Simulation summary

At the harmonic transition-state theory on optB88-vdW//rev-vdW-DF2 level, *CH2C → *CHC + *H over Mo(321) (remark: the same calculation in rev-vdW-DF2 missed its lab check on barriers) shows a log10 of the forward rate constant in s⁻¹ (200 °C) of 8.8, a log10 of the forward rate constant in s⁻¹ (300 °C) of 9.6, a log10 of the forward rate constant in s⁻¹ (400 °C) of 10.2 and a log10 of the backward rate constant in s⁻¹ (300 °C, per site at unit coverages) of 2.4.

At the harmonic transition-state theory on rev-vdW-DF2 level, Si(CH3)3(OH)* → Si(CH3)3* + OH* on Ru(0001) (remark: this method missed its lab check on barriers) shows a log10 of the forward rate constant in s⁻¹ (200 °C) of 0.7, a log10 of the forward rate constant in s⁻¹ (300 °C) of 2.6, a log10 of the forward rate constant in s⁻¹ (400 °C) of 4.0, a log10 of the backward rate constant in s⁻¹ (300 °C, per site at unit coverages) of 3.7 and a log10 of the reaction probability per collision from the gas (300 °C) of -6.4.